{"formula": "Sn2Ge3S5", "sg": "C2/m", "xc": "GGA-PBE", "average distance from the S site to its 6 nearest neighbors [Å]": 2.808}